Simulation summary

K3Tl3MgBr8 (space group R-3m, No. 166) by r2SCAN+rVV10 shifted to the HSE06 gap → E_onset (direct absorption, α = 1/μm) 4.43 eV, theoretical blueshift of the absorption onset from the bandgap 0.13 eV, E_onset (direct absorption, α = 10/μm) 4.84 eV, linear absorption coefficient (direct transitions, 589 nm) 0.00 per μm, photovoltaic efficiency limit of a 0.5 μm film from direct optical transitions 0.0 %
niobium(V) fluoride (space group Pnma, No. 62) by r2SCAN+rVV10 shifted to the HSE06 gap → E_onset (direct absorption, α = 1/μm) 7.54 eV, theoretical blueshift of the absorption onset from the bandgap 0.44 eV, E_onset (direct absorption, α = 10/μm) 7.80 eV, linear absorption coefficient (direct transitions, 589 nm) 0.00 per μm, photovoltaic efficiency limit of a 0.5 μm film from direct optical transitions 0.0 %
Nd(BF4)3 (space group P63/m, No. 176) by r2SCAN shifted to the HSE06 gap (remark: 4f levels left out) → E_onset (direct absorption, α = 1/μm) 10.30 eV, theoretical blueshift of the absorption onset from the bandgap 0.08 eV, E_onset (direct absorption, α = 10/μm) 10.41 eV, linear absorption coefficient (direct transitions, 589 nm) 0.00 per μm, photovoltaic efficiency limit of a 0.5 μm film from direct optical transitions 0.0 %
Cs2AmO2F4 (space group C2/m, No. 12) by r2SCAN shifted to the HSE06 gap → E_onset (direct absorption, α = 1/μm) 5.08 eV, theoretical blueshift of the absorption onset from the bandgap 1.38 eV, E_onset (direct absorption, α = 10/μm) 5.39 eV, linear absorption coefficient (direct transitions, 589 nm) 0.00 per μm, photovoltaic efficiency limit of a 0.5 μm film from direct optical transitions 0.0 %